An ordered monolayer of the silanetriol C12H28O3Si (O-H* + R-Si(OH)3 → O-Si(OH)2R* + H2O, R = dodecyl) on α-quartz SiO2(10-10) with 7.6 vicinal silanols per nm² (3.82 molecules per nm², 1 per cell) was studied in BEEF-vdW on rev-vdW-DF2 geometries (remark: this kind of calculation missed its lab check; such changes were mostly too negative; the silanes aren't cross-linked), where its ΔΦ (vacuum level shift, no band bending) equals -0.21 eV.